We ran DFT-HSE06 on trigonal LaSbSiO6 [#149] and found that its calculated direct band gap is 5.97 eV. When rhombohedral Sn4Sb3 [#166] is calculated with phonons alone in r²SCAN, at 300 K, the mean free path of conduction electrons at 300 K with the r2SCAN meta-GGA is 10.5 nm.